Calculated properties

V_O near the interface of SiO<sub>2</sub> and Si<sub>3</sub>N<sub>4</sub>, with SiO<sub>2</sub> on top (site in the amorphous SiO<sub>2</sub> film, 2.6 Å off interface 2, CN = 2 (Si)) was studied in hybrid DFT (HSE06) (remark: one site in one model; shallow levels aren't counted), where its stable charge with the Fermi level at the VBM of amorphous Si3N4 equals 2 e and its stable charge with the Fermi level at the CBM of amorphous Si3N4 equals 0.00 e.